According to r2SCAN, TaWSi4 (F222) has a computed Eg of 0.00 eV.
At the r2SCAN level, Th2UAl4 (Immm) shows a net spin moment of 0.17 μB per atom.